| Crystal | Symmetry | Method | Remark | Top optical phonon [cm⁻¹] |
|---|---|---|---|---|
| Ca2MgS3 | P-3m1 | GGA-PBEsol | without LO-TO splitting | 342 |
| Co2FeSn | P4/mmm | r²SCAN | without LO-TO splitting | 280 |